First-principles data

compound & case & functional & remark & result \\
\hline
interfacial O vacancy in the SiO2/Si(001) model 3 & 5.7 Å into the amorphous SiO2 from interface 1, total charge 0, reaction: Si-Si + a free H atom → Si• + H-Si, or a bridge of H & r²SCAN & one path at one site in one model; not checked against measurements & energy of the transition state relative to the neutral site alone and a free H atom -0.09 eV; energy of the final state relative to the neutral site alone and a free H atom -1.85 eV \\
regular Si–N bond near the Si3N4/Al0.25Ga0.75N interface on the polar faces & 1.1 Å into the amorphous Si3N4 from interface 2, the N face, (000-1), of Al0.25Ga0.75N against Si3N4, total charge 0, reaction: among the atoms of Si-N + a free H atom, a step that forms N-H & r²SCAN & one path at one site in one model; a more direct path may be much lower; an end point may not be fully relaxed; more than one step, with one saddle converged; not checked against measurements & energy of the transition state relative to the neutral site alone and a free H atom -0.37 eV \\